Calculated properties

Crystal & System & Theory & Remark & Energy relative to the rutile phase [meV per formula unit] \\
\hline
α-PbO2-type TiO2 with 4 Al for Ti and 2 O vacancies in 12 formula units & most stable arrangement identified, cell fully relaxed at 0 GPa & r2SCAN+rVV10 & this method missed its lab check; the α-PbO2-type cell is probably only metastable; these methods wrongly put other TiO2 phases below rutile; the α-PbO2-type cell's phonons weren't tested & -18.1 \\